Crystal, System, Method, Remark, Result
clean Cu(111), "ordered monolayer of the thiol C12H23F3S (R-SH → RS* + ½ H2, R = 12,12,12-trifluorododecyl), surface density 3.64 molecules per nm², 1 in each cell", rev-vdW-DF2, without the metal adatoms that real thiolates bind, number of gauche bonds in the tails 0 per cell; mean number of bonds to the surface 2 per molecule; mean bond length from the molecule's S to the surface's Cu 2.29 Å
bare (100)-oriented TiN surface, "ordered monolayer of the thiol C10H5F17S (R-SH → RS* + ½ H2, R = 1H,1H,2H,2H-perfluorodecyl), surface density 3.2 molecules per nm², 2 in each cell", rev-vdW-DF2, -, number of gauche bonds in the tails 1 per cell; mean number of bonds to the surface 2 per molecule; mean bond length from the molecule's S to the surface's Ti 2.62 Å
bare monoclinic WO3(001), "ordered monolayer of the thiol C11H24OS (R-SH → RS* + H*, R = 11-hydroxyundecyl, H* on a surface anion), 3.69 molecules per nm², 2 per cell", rev-vdW-DF2, "protons moved, so the layer isn't quite the equation's product", number of gauche bonds in the tails 0 per cell; mean number of bonds to the surface 1 per molecule; mean bond length from the molecule's S to the surface's W 2.88 Å
clean Ta(110), "ordered monolayer of the carboxylic acid C13H26O2 (R-COOH → RCOO* + ½ H2, R = dodecyl), surface density 5.21 molecules per nm², 2 in each cell", rev-vdW-DF2, "a carboxylate has bent over, and binds through its carbon too", number of gauche bonds in the tails 0 per cell; mean number of bonds to the surface 4.5 per molecule; mean bond length from the molecule's O to the surface's Ta 2.15 Å; mean bond length from the molecule's C to the surface's Ta 2.57 Å
pristine (-111) facet of monoclinic-phase HfO2, "ordered monolayer of the phosphonic acid C11H25O3P (R-PO(OH)2 → RPO3H* + H*, R = undecyl, H* on a surface anion), surface density 4.58 molecules per nm², 2 in each cell", rev-vdW-DF2, "a proton has passed between the heads, so the equation gives their average form", number of gauche bonds in the tails 0 per cell; mean number of bonds to the surface 1.5 per molecule; mean bond length from the molecule's O to the surface's Hf 2.16 Å
(0001)-oriented alpha-quartz SiO2 substrate with 9.7 geminal surface hydroxyls per nm², "ordered monolayer of the aminosilane C12H29NSi (O-H* + R-SiMe2(NMe2) → O-SiMe2R* + HNMe2, R = octyl), surface density 3.25 molecules per nm², 2 in each cell", rev-vdW-DF2, -, number of gauche bonds in the tails 0 per cell; mean number of bonds to the surface 1 per molecule; mean bond length from the molecule's Si to the surface's O 1.69 Å
bare (101)-oriented anatase TiO2 substrate, "ordered monolayer of the thiol C4H10S (R-SH → RS* + H*, R = butyl, H* on a surface anion), surface density 2.58 molecules per nm², 1 in each cell", rev-vdW-DF2, "protons moved, so the layer isn't quite the equation's product", number of gauche bonds in the tails 0 per cell; mean number of bonds to the surface 1 per molecule; bond length from the molecule's S to the surface's Ti 2.72 Å
clean Co(0001), "ordered monolayer of the phosphonic acid C8H19O3P (R-PO(OH)2 → RPO3* + H2, R = octyl), surface density 3.17 molecules per nm², 1 in each cell", rev-vdW-DF2, -, number of gauche bonds in the tails 0 per cell; mean number of bonds to the surface 4 per molecule; mean bond length from the molecule's O to the surface's Co 2.02 Å
clean W(110), "ordered monolayer of the phosphonic acid C11H25O4P (R-PO(OH)2 → RPO3H* + ½ H2, R = 11-hydroxyundecyl), surface density 4.72 molecules per nm², 1 in each cell", rev-vdW-DF2, -, number of gauche bonds in the tails 0 per cell; mean number of bonds to the surface 3 per molecule; mean bond length from the molecule's O to the surface's W 2.27 Å
"Al2O3(0001) (α phase, clean surface)", "ordered monolayer of the thiol C6H5F9S (R-SH → RS* + H*, R = 1H,1H,2H,2H-perfluorohexyl, H* on a surface anion), surface density 3.41 molecules per nm², 2 in each cell", rev-vdW-DF2, -, number of gauche bonds in the tails 1 per cell; mean number of bonds to the surface 1.5 per molecule; bond length from the molecule's F to the surface's Al 2.00 Å; mean bond length from the molecule's S to the surface's Al 2.21 Å
clean Ru(0001), "ordered monolayer of the alcohol C8H18O (R-OH → RO* + ½ H2, R = octyl), surface density 5.29 molecules per nm², 1 in each cell", rev-vdW-DF2, -, number of gauche bonds in the tails 0 per cell; mean number of bonds to the surface 3 per molecule; mean bond length from the molecule's O to the surface's Ru 2.19 Å